DFT results

Mn2Sc2SiO12 (P-1)
functional: r2SCAN+rVV10
net magnetic moment μ: 0.00 μ_B/atom

NiGa16Sn7O40 (P1)
functional: r2SCANh
V/N: 11.7 A^3/atom

Mn$_{12}$BP$_{23}$ (P1)
functional: r2SCAN
heat of formation: -0.34 eV per atom

SrMgBeN$_{2}$ (P$\bar{1}$)
functional: HSE06
heat of formation: -0.80 eV per atom

IrSiTe (Pbca), elements: metals
functional: r2SCAN
formation energy of the most stable exchange antisite pair: 1.60 eV

BaTbMgFeO$_{5}$ (P4mm)
functional: HSE06
remark: 4f moments left out
largest atomic magnetic moment: 3.78 Bohr magnetons
spontaneous magnetization: 0.00 T
energy by which FM order is favored over the best competing order: -175 meV per magnetic atom

Ca2BeZn3P4 (P21/m)
functional: evGW0 from r2SCAN
minimum vertical QP gap in eigenvalue-only self-consistent GW with fixed W (evGW0): 1.86 eV

CsAgTeSe2 (C2/m)
functional: r2SCAN+rVV10
mass per unit volume: 5.55 g/cm³
formation energy ΔE$_{cp}$ relative to the most competing phases: 21 meV/atom
cohesive energy: 2.93 eV per atom

Sc$_{2}$SiSb (Cmcm)
functional: PBEsol
heat of formation: -0.87 eV per atom

HoInS$_{2}$ (R$\bar{3}$m), (0001) facet, against: TiO2
functional: r2SCAN+rVV10
remark: 4f levels left out
depth of the valence band maximum below the vacuum level in semilocal DFT: 4.33 eV
electron affinity χ from a semilocal functional: 3.18 eV

EuHg$_{4}$P$_{12}$Te (P$\bar{6}$)
functional: r2SCAN+rVV10
mass per unit volume: 6.07 g/cm³
formation energy ΔE$_{cp}$ relative to the most competing phases: 101 meV/atom
cohesive energy: 2.92 eV per atom
electronic DOS g(E$_{F}$): 0.19 per eV per atom

NiAl2TiO6 (R3)
functional: r2SCAN+U
formation energy ΔE$_{cp}$ relative to the most competing phases: 35 meV/atom

KSr$_{2}$HfTi$_{2}$ON$_{5}$ (P4/nmm)
functional: r2SCAN
heat of formation: -1.80 eV per atom

CuAl3O6 (R-3), (01-18) surface
functional: r2SCAN+U
surface energy σ: 1.66 J/m^2

NaLi$_{6}$MgV$_{8}$B$_{18}$F$_{2}$ (P3m1)
functional: r2SCAN
area fraction of the dominant facet family in the Wulff shape: 77 %
equilibrium crystal shape (ECS) elongation: 1

InTa8W6Si14N35 (P-6)
functional: PBEsol
heat of formation: -1.11 eV per atom